Computed values

We ran ωB97M-V/SMD//B3LYP-D4 on the first transition state in the aqueous oxidation of the Si-H bond of SiH(GeH3)(OH)-H (a cluster model of SiGe) by H2O2 (3 further explicit waters, etchant at 1 mol/L, multistep oxidation; at this point: Si-O forms and 2 H transfers) and found that its Si-H Wiberg bond order (bond to the leaving group) is 0.89, its central Si atomic charge (IAO) is 0.92 e, its IAO charge on the leaving H is -0.20 e and its Wiberg index for the partially formed Si-O bond is 0.42.

When the first intermediate in the aqueous cleavage of the Si-H bond of SiH2(CH3)-H (a cluster model of hydrogen-rich SiC or SiCO) by OH⁻ (3 further explicit waters, etchant at 1 mol/L, associative path; at this point: adduct) is calculated with ωB97M-V/SMD//B3LYP-D4, the Si-H Wiberg bond order (bond to the leaving group) is 0.90, the central Si atomic charge (IAO) is 0.86 e, the IAO charge on the leaving H is -0.21 e and the Si-O Wiberg bond order (new bond) is 0.33.

We ran ωB97M-V/SMD//B3LYP-D4 on the intermediate in the aqueous oxidation of the Si-H bond of SiH(OH)2-H by HO2⁻ (3 further explicit waters, etchant at 1 mol/L, multistep oxidation; at this point: adduct) and found that its Si-H Wiberg bond order (bond to the leaving group) is 0.82, its central Si atomic charge (IAO) is 1.36 e and its IAO charge on the leaving H is -0.27 e.

When the first transition state in the aqueous cleavage of the Si-H bond of SiH(SiH3)(OH)-H (a cluster model of silicon) by HF (3 further explicit waters, etchant at 1 mol/L, associative path; at this point: Si-F forms and 2 H transfers) is calculated with ωB97M-V/SMD//B3LYP-D4, the Si-H Wiberg bond order (bond to the leaving group) is 0.91, the central Si atomic charge (IAO) is 0.89 e, the IAO charge on the leaving H is -0.18 e and the Wiberg index for the partially formed Si-F bond is 0.29.